| Formula | Space group | Case | Functional | Remark | Isotropic hyperfine parameter a(⁶⁹Ga) [MHz] | Axial hyperfine coupling constant b of ⁶⁹Ga (with A∥ = a + 2b) [MHz] |
|---|---|---|---|---|---|---|
| beta-Ga$_2$O$_3$ | C2/m | W$_\text{Ga}$, charge 0, spin 3/2, on the Ga site with 6 O at a mean 2.00 Å, about Cs symmetry, nucleus: Ga with 4 O at 1.83 to 1.86 Å, 3.36 Å from the atom with the most spin, mean of 2 alike | DD-PBE0 on HSE06 geometries | the isotropic part lacks core polarization | 24.0 | 0.88 |
| α-GaN | - | (As$_\text{N}$ + As$_\text{N}$) complex, charge +1, spin 1/2, about Cs symmetry, nucleus: Ga with 2 N at 1.87 Å and 2 As at 2.29 Å, 2.29 Å from the atom with the most spin | HSE06 | the isotropic part lacks core polarization | -48.0 | 28.7 |
| zinc-blende GaAs | F$\bar{4}$3m | Pt$_\text{Ga}$, charge -2, spin 1/2, about Cs symmetry, nucleus: Ga with 4 As at 2.42 to 2.47 Å, 3.89 Å from the atom with the most spin | HSE06 | the isotropic part lacks core polarization | 114 | 4.29 |
| zinc-blende GaP | F$\bar{4}$3m | (Si$_\text{Ga}$ + V$_\text{P}$) complex, charge +1, spin 1/2, about Cs symmetry, nucleus: Ga with 4 P at 2.36 to 2.37 Å, 7.66 Å from the atom with the most spin, mean of 2 alike | PBEsol on HSE06 geometries | this charge is never the stable one; the isotropic part lacks core polarization | 36.7 | 2.57 |
| 4H-SiC | P6$_3$mc | (Ga$_\text{Si}$ + C$_\text{i}$) complex, 4H polytype, charge 0, spin 1/2, on the quasi-cubic site of Si, about Cs symmetry, nucleus: Ga with 5 C at 1.96 to 2.21 Å, part of the defect, 2.2 Å from the atom with the most spin | PBEsol on HSE06 geometries | the isotropic part lacks core polarization | -4.80 | -1.32 |
| α-quartz SiO$_2$ | P3$_2$21 | (Ga$_\text{Si}$ + Sn$_\text{Si}$) complex, charge 0, spin 1/2, about C1 symmetry, nucleus: Ga with 4 O at 1.75 to 1.98 Å, part of the defect, 1.98 Å from the atom with the most spin | DD-PBE0 on HSE06 geometries | the isotropic part lacks core polarization | -40.5 | -1.20 |